At the r²SCAN with HSE06 band edges + a polaron self-interaction correction level, a Ga dopant on a Si site (GaSi) in alpha-trisilicon tetranitride in P31c (on the 6c site with 4 N neighbours at a mean 1.73 Å) (remark: such peaks were too low in GaN; this method missed its lab check on levels) shows a vertical emission energy for radiative electron capture by the 0 state of 4.25 eV.
At the r²SCAN level, diffusion of the Rh vacancy along the Σ5 (310)[001] symmetric tilt grain boundary in CsCl-type RhAl (remark: not checked against measurements) shows a migration barrier along [001] of 1.91 eV, a migration barrier along [1-30] of 4.00 eV, a lowest-direction migration energy relative to bulk of -1.72 eV and a migration barrier in the easiest direction minus the bulk's, plus the segregation energy of -1.98 eV.